{"formula": "amorphous 78.6Al2O3·21.4SiO2", "xc": "r²SCAN+rVV10", "remark": "a learned potential made the glass", "ρ [g cm⁻³]": 3.084, "E [GPa]": 148, "⟨CN_cation⟩": 4.56, "average bond length [angstrom]": 1.791, "energy of formation [eV per atom]": -3.18}
{"formula": "amorphous As5S48Te42Se5", "xc": "r²SCAN+rVV10", "remark": "a learned potential made the glass", "ρ [g cm⁻³]": 4.196, "E [GPa]": 15.7, "mean number of nearest neighbours": 2.21, "average bond length [angstrom]": 2.480, "energy of formation [eV per atom]": 0.114}
{"formula": "amorphous La51Nb49 oxide", "xc": "r²SCAN+rVV10", "remark": "a learned potential made the glass", "ρ [g cm⁻³]": 5.559, "E [GPa]": 75.4, "⟨CN_cation⟩": 6.59, "average bond length [angstrom]": 2.279, "energy of formation [eV per atom]": -3.37}
{"formula": "amorphous Ge46As5Sb19Te30", "xc": "r²SCAN+rVV10", "remark": "a learned potential made the glass", "ρ [g cm⁻³]": 5.570, "E [GPa]": 36.6, "mean number of nearest neighbours": 3.23, "average bond length [angstrom]": 2.655, "energy of formation [eV per atom]": 0.100}
{"formula": "amorphous 75.1SiO2·10.5P2O5·14.4ZrO2", "xc": "r²SCAN+rVV10", "remark": "a learned potential made the glass", "ρ [g cm⁻³]": 2.582, "E [GPa]": 67.1, "⟨CN_cation⟩": 4.19, "average bond length [angstrom]": 1.675, "energy of formation [eV per atom]": -2.92}
{"formula": "amorphous La92Zr8 oxynitride with 10% N", "xc": "r²SCAN+rVV10", "remark": "a learned potential made the glass", "ρ [g cm⁻³]": 6.163, "E [GPa]": 82.0, "⟨CN_cation⟩": 6.13, "average bond length [angstrom]": 2.431, "energy of formation [eV per atom]": -3.41}
{"formula": "amorphous Zr67Cu28Ti5", "xc": "DFT (r2SCAN)", "remark": "a learned potential made the glass", "ρ [g cm⁻³]": 6.843, "mean number of nearest neighbours": 12.2, "average bond length [angstrom]": 3.032, "energy of formation [eV per atom]": 0.0209}
{"formula": "amorphous Si78Al16B6 oxide", "xc": "r²SCAN+rVV10", "remark": "a learned potential made the glass", "ρ [g cm⁻³]": 2.239, "E [GPa]": 65.8, "⟨CN_cation⟩": 3.95, "average bond length [angstrom]": 1.628, "energy of formation [eV per atom]": -2.96}
{"formula": "amorphous 50La2O3·50Nb2O5", "xc": "r²SCAN+rVV10", "remark": "a learned potential made the glass", "ρ [g cm⁻³]": 5.486, "E [GPa]": 72.9, "⟨CN_cation⟩": 6.54, "average bond length [angstrom]": 2.274, "energy of formation [eV per atom]": -3.35}
{"formula": "W69Ta9B22 glass", "xc": "DFT (r2SCAN)", "remark": "a learned potential made the glass", "ρ [g cm⁻³]": 16.92, "mean number of nearest neighbours": 12.1, "average bond length [angstrom]": 2.743, "energy of formation [eV per atom]": 0.130}
{"formula": "amorphous Ge20Sb12Se68", "xc": "r²SCAN+rVV10", "remark": "a learned potential made the glass", "ρ [g cm⁻³]": 4.457, "E [GPa]": 15.7, "mean number of nearest neighbours": 2.55, "average bond length [angstrom]": 2.450, "energy of formation [eV per atom]": -0.177}
{"formula": "amorphous La50Si43Ti7 oxide", "xc": "a learned potential", "ρ [g cm⁻³]": 4.612, "number density of atoms [atoms/nm³]": 67.67, "⟨CN_cation⟩": 5.764}
{"formula": "Fe72Co18Hf10 glass", "xc": "DFT (r2SCAN)", "remark": "a learned potential made the glass", "ρ [g cm⁻³]": 8.962, "mean number of nearest neighbours": 12.7, "average bond length [angstrom]": 2.639, "energy of formation [eV per atom]": 0.0266}
{"formula": "amorphous SiO0.11N1.26", "xc": "r²SCAN+rVV10", "remark": "a learned potential made the glass", "ρ [g cm⁻³]": 3.052, "E [GPa]": 254, "⟨CN_cation⟩": 4.05, "average bond length [angstrom]": 1.737, "energy of formation [eV per atom]": -1.19}
{"formula": "amorphous Si36Te64", "xc": "r²SCAN+rVV10", "remark": "a learned potential made the glass", "ρ [g cm⁻³]": 4.301, "E [GPa]": 18.1, "mean number of nearest neighbours": 2.73, "average bond length [angstrom]": 2.529, "energy of formation [eV per atom]": 0.0198}
{"formula": "amorphous 54.1PbO·37.8BaO·8.1Bi2O3", "xc": "r²SCAN+rVV10", "remark": "a learned potential made the glass", "ρ [g cm⁻³]": 7.122, "E [GPa]": 29.3, "⟨CN_cation⟩": 4.34, "average bond length [angstrom]": 2.464, "energy of formation [eV per atom]": -1.78}